Crystal & Symmetry & Method & Volume [Å³ per atom] \\
\hline
MgZn3O4 & Pm-3m & PBEsol & 9.7 \\
YScInN$_3$ & Imm2 & MACE-MPA-0+D3(BJ) (machine-learned potential) & 12.8 \\